- InGaAs2O8 in P-1: SG4 effective mass of electrons 0.22 mₑ